Computed values

PET-OMat-S (machine-learned potential) gives the (112̄0) surface of trigonal ordered In₀.₂₅Al₀.₇₅N in P3m1 (8.0 Å film) a surface energy of 1.63 J/m². PBE gives the (100) surface of monoclinic Ta₂WMo₂ in C2/m (19.6 Å film) a surface energy of 2.95 J/m². PET-OMat-S (machine-learned potential) predicts that the (11-20) surface of PdAgCuIn in P3m1 (6.1 Å film) has a surface energy of 0.69 J/m². PBE predicts that the (010) surface of orthorhombic Sn₂Si₃CGe₄ in Imm2 (7.9 Å film) has a surface energy of 0.81 J/m². RPBE predicts that the (110) surface of cubic BAs in F-43m (5.1 Å film) has a surface energy of 1.30 J/m². r2SCAN gives the (010) surface of monoclinic ordered PtGe₀.₅Si₀.₅ in P2₁/m (5.5 Å film) (remark: doubtful: it includes the strain energy of another functional's geometry) a surface energy of 1.40 J/m². PET-OMat-S (machine-learned potential) gives the (010) surface of monoclinic TiNbSiGe in Cm (5.4 Å film) a surface energy of 1.35 J/m². PET-OMat-S (machine-learned potential) gives the (111) surface of Cu3Au-type Pt₃Cd (11.5 Å film) a surface energy of 1.13 J/m². LDA gives the (112̄0) surface of trigonal SnP in P3̄m1 (4.2 Å film) (remark: doubtful: it includes the strain energy of another functional's geometry) a surface energy of 0.62 J/m². PBEsol gives the (010) surface of Sr2PbO4-type Cd₂SnO₄ (14.9 Å film) a surface energy of 0.95 J/m². MACE-MPA-0 (machine-learned potential) predicts that the (0001) surface of ilmenite-type ZnTiO₃ in R3̄ (18.4 Å film) has a surface energy of 0.64 J/m². EAM (force field) predicts that the (110) surface of Nb (9.2 Å film) has a surface energy of 2.04 J/m². When Nb (Im-3m) is measured, the mean surface energy is 2.1 J/m² (high temperature, printed temperature unit doubtful). PBE+D3 predicts that the (112̄0) surface of rhombohedral CdZnSeTe in R3m (8.6 Å film) has a surface energy of 0.44 J/m². PBEsol predicts that the (010) surface of Hf2SiSn in P21/m (7.8 Å film) has a surface energy of 1.64 J/m². r2SCAN gives the (010) surface of Hf2TaNbC4 in C2/m (4.8 Å film) (remark: doubtful: it includes the strain energy of another functional's geometry) a surface energy of 3.76 J/m². MEAM (force field) predicts that the (100) surface of monoclinic CoNiAl₂ in P2₁ (4.6 Å film) has a surface energy of 1.54 J/m². PBEsol predicts that the (010) surface of Sb4Te5Se in Cm (4.2 Å film) has a surface energy of 0.25 J/m². PET-OMat-S (machine-learned potential) gives the (100) surface of tetragonal CuBiOTe in P4/nmm (6.1 Å film) a surface energy of 0.37 J/m². MACE-MPA-0 (machine-learned potential) predicts that the (112̄0) surface of rhombohedral CuCrSe₂ in R3m (7.3 Å film) has a surface energy of 0.44 J/m². r2SCAN gives the (010) surface of alpha-ZrSi (9.5 Å film) (remark: doubtful: it includes the strain energy of another functional's geometry) a surface energy of 1.85 J/m². PBE predicts that the (100) surface of monoclinic MoReNi₄ in C2/m (3.8 Å film) has a surface energy of 2.58 J/m². PBEsol predicts that the (110) surface of Ir (16.3 Å film) has a surface energy of 3.31 J/m². PBEsol predicts that the (101̄0) surface of trigonal ordered Hf₀.₅Ti₀.₅N in P3̄m1 (7.9 Å film) has a surface energy of 1.89 J/m². PBEsol gives the (010) surface of monoclinic InSn in C2/m (8.5 Å film) a surface energy of 0.52 J/m².